Computed values

AgGa4Al7 in P-3m1 by r2SCAN => CIELAB lightness L* 96, a* 0.00, colour coordinate b* 0.00, CIELAB chroma 0.00